Calculated properties

| crystal | case | theory | remark | result |
|---|---|---|---|---|
| underdense amorphous InGaZnO4 of density 5.24 g/cm³ | O atom (neighbours Ga at 1.79 Å (which has 4 O), Ga at 1.87 Å (5 O), Zn at 1.91 Å (4 O)), quenched structure 3, no defects, broadening of 1 eV, energy axis shifted so the ZnO peak matches experiment | r2SCAN with a full core hole | such values missed their lab check; a learned potential made the glass | O K-edge onset energy (σ = 0.25 Mb) 532.92 eV; centroid energy of the O K-edge absorption spectrum between 528 and 548 eV 538.99 eV; O K-edge XAS peak position (1st of 3 peaks) 535.4 eV; O K-edge XAS peak position (peak 2 of 3) 538.0 eV; energy of the 3rd of 3 peaks in the O K-edge XAS spectrum 542.9 eV |
| amorphous In-Ga-Zn oxide (In:Ga:Zn = 2:1:2) | O atom (neighbours Ga at 1.80 Å (which has 4 O), Zn at 1.91 Å (4 O), Zn at 1.94 Å (4 O); 3.54 Å from the defect) at an O vacancy (charge +2; the missing O was bonded to 1 In and 3 Zn; nearest metals Zn at 1.8 Å, Zn at 2.7 Å, In at 3.1 Å, Zn at 3.5 Å and Ga at 3.6 Å), 1 eV broadening, energy scale calibrated to ZnO's measured peak | r2SCAN with a full core hole | such values missed their lab check; a learned potential made the glass; includes a lasting rearrangement of the glass | O K-edge onset energy (σ = 0.25 Mb) 532.05 eV; centroid energy of the O K-edge absorption spectrum between 528 and 548 eV 538.68 eV; O K-edge XAS peak position (1st of 2 peaks) 535.9 eV; O K-edge XAS peak position (peak 2 of 2) 542.1 eV |
| amorphous In-Ga oxide (In:Ga = 3:1) | O atom (neighbours Ga at 1.84 Å (which has 4 O), In at 2.08 Å (5 O), In at 2.13 Å (5 O); 2.16 Å from the defect) at an O vacancy (charge +2; the missing O was bonded to 4 In; nearest metals In at 2.3 Å, In at 2.3 Å, In at 2.5 Å, In at 3.0 Å and In at 3.2 Å), 1 eV broadening, energy scale calibrated to ZnO's measured peak | LAK with a full core hole on r2SCAN geometries | such values missed their lab check; a learned potential made the glass; includes a lasting rearrangement of the glass | O K-edge onset energy (σ = 0.25 Mb) 531.86 eV; centroid energy of the O K-edge absorption spectrum between 528 and 548 eV 538.19 eV; O K-edge XAS peak position (1st of 2 peaks) 536.2 eV; O K-edge XAS peak position (peak 2 of 2) 543.8 eV |